CaMgZn2Al (I-4m2), (100) surface, 10.5 Å film
functional: DFT-HSE06
work function: 3.54 eV

AuAsO₄ (I4̄), (100) facet, 12.1 Å film
functional: DFT-PBEsol
ionization potential: 7.83 eV

VCu₂ (I4/mmm)
functional: r2SCAN+D3(BJ)-ATM
formation energy: 0.09 eV per atom

Ca₂AgN (Cmcm), (001) facet, 7.3 Å film
functional: DFT-r2SCAN
mean distance to the nearest neighbour: 2.478 Å
distance between the film's outermost nuclei: 5.003 Å
shortest distance between two atoms: 2.362 Å

Ba₂MnO₄ (I4/mmm), (001) facet, 13.1 Å film
functional: DFT-PBEsol
remark: not the ground state
computed band gap: 0.00 eV

YZn3, (001) film, about 10 Å thick, with Cd for the outermost Zn
functional: DFT-PBEsol
mean distance to the nearest neighbour: 2.650 Å
height between the outermost atoms: 9.001 Å
distance from a replaced site to the nearest atom of the rest of the film: 2.679 Å

GeSi₆C₆Sn (Cm), neutral C-on-Si antisite defect (C_Si) (site 1 of 6), 28-atom cell, from the pure elements
functional: DFT-PBEsol
remark: doubtful: it relaxed to a cell whose proportions differ from the given one's by over 8%
formation energy: 4.51 eV

Ga4Al4P5As3 (Pmm2), neutral P-on-Ga antisite (site 2 of 4), 32-atom cell, from the pure elements
functional: DFT-HSE06
remark: doubtful: it includes the strain energy of another functional's geometry
formation energy: 3.06 eV

SrPb₂Te₃ (P3̄m1)
functional: HISS
computed smallest direct gap: 1.869 eV
hole mass (harmonic mean over directions): 0.259 m_e

YPdNiIn, (110) film, about 9 Å thick, with Tl for the outermost In
functional: HISS+SOC
density of states within about 0.2 eV of the Fermi level: 0.420 states/eV per atom

Mn₃SnC (Pm3̄m), Ge dopant on a C site (Ge_C), 1 in 8
functional: DFT-PBEsol
remark: doubtful
net spin moment of the cell: 27.75 μB

Sr₄PSbCl₂ (P2/m)
functional: TM
formation energy: -1.66 eV per atom